Simulation summary

cubic zinc hexafluorozirconate (in the unit cell of NiZrF₆) was studied in DFT-PBE, where its isotropic Poisson ratio (VRH) equals 0.346, its speed of sound (longitudinal, polycrystalline) equals 6.225 km s⁻¹, its S-wave velocity of the polycrystalline material equals 3.020 km s⁻¹ and its Debye temperature derived from elastic moduli equals 397.1 K.

CsRbPb₂I₆ [P4/mmm, #123] was studied in PBE+D3(BJ), where its hole eff. mass (directional harmonic avg.) equals 0.118 m0.

Al₄PAs₂Sb [P3m1, #156] was studied in PET-MAD-S 1.6 (machine-learned potential) (remark: without LO-TO splitting), where its top zone-centre optical mode equals 428 1/cm.

Within HSE06@PBE, InGaAl₂P₄ [Cm, #8] (-4.5% biaxial strain in (001), no Poisson relaxation) is found to have a theoretical E_g of 1.70 eV.

GeSi₂ [P3m1, #156] (-1% strain applied along the [0001] axis) was studied in GFN1-xTB (tight binding), where its E_strained − E_unstrained equals 0.930 meV atom⁻¹ and its uniaxial stress (+ tensile, − compressive) equals -1.313 GPa.

Pb₂ZrSnO₆ [I4/m, #87] (under 16 GPa pressure) was studied in DFT-r2SCAN, where its hole eff. mass (directional harmonic avg.) equals 0.770 m0.

Magnéli phase V₅O₉ was studied in DFT-PBEsol, where its net magnetization equals 0.50 μB per atom.

Ba2CuTeO6 [I4/m] (on the lattice of Sr2CuTeO6) was studied in DFT-PBEsol, where its net magnetization equals 0.07 μB per atom.

A free-standing 2D crystal of Pd₅AlI₂ (uniaxial ΔL/L_0 = +0.75% along the in-plane direction orthogonal to a shortest lattice vector) was studied in DFT-PBEsol, where its work function Φ equals 4.31 eV.

CdSnSi₂O₆ [C2/c, #15] (-1.2% isotropic strain within the (001) plane) was studied in HSE06@PBE, where its theoretical E_g equals 4.22 eV.

Within DFT-PBE, a free-standing 2D crystal of ReMoTe₄ is found to have a softest optical mode frequency at q = 0 (negative if unstable) of 85.61 1/cm.

NaLiTaNbO₆ [R3, #146] was studied in DFT-PBEsol, where its Debye temperature derived from elastic moduli equals 493.0 K.

Within MACE-MPA-0 (machine-learned potential), BeSnCTe [I212121] (at 1.5 GPa) is found to have a volume per atom of 18.7 Å^3/atom.

Within DFT (LDA), WGe2SiO8 [P3m1] (remark: doubtful: it includes the strain energy of another functional's geometry) is found to have a formation enthalpy of -1.87 eV/atom.

Within optB88-vdW, GST [Cm, #8] is found to have a volume per atom of 33.4 Å^3/atom.

Within PET-OMat-S (machine-learned potential), TiNi₂Zn [Pmmm, #47] is found to have a formation enthalpy of -0.36 eV/atom.